DFT results

Pt2SSe2Te (space group P3m1), sheet, 1 layer / vdW-DF-cx (remark: doubtful) / ionization potential: 4.79 eV
hexagonal BaS (11-20) surface (space group P63/mmc, no. 194), t_film = 4.4 Å / PBE / ionization potential: 4.62 eV [experiment: BaS (cubic, Fm-3m): ionisation energy 4.9 eV (298 K, photoelectric threshold)]
beta-Ge3N4 (0001) surface, t_film = 4.6 Å / LDA / ionization potential: 6.27 eV
rock-salt AlN (110) surface, t_film = 5.7 Å / PBEsol / ionization potential: 4.66 eV [experiment: AlN (P63mc): ionisation energy 9.5 eV (air-exposed epitaxial film, unchanged after sputter and anneal, synchrotron ARUPS)]
Cd2SeTe (space group R3m), (11-20) surface, 11.1 Å film / PBE / ionization potential: 5.37 eV
monoclinic SbBr3 (space group C2/m, no. 12), 2D slab, N = 2 layers / HSE06 / ionization potential: 7.17 eV
scheelite ZrGeO4 (001) surface, t_film = 5.3 Å / MS2 / ionization potential: 7.53 eV
tetragonal RbKCl2 (110) surface (space group P4/mmm, no. 123), t_film = 19.7 Å / HSE06@PBE / ionization potential: 7.09 eV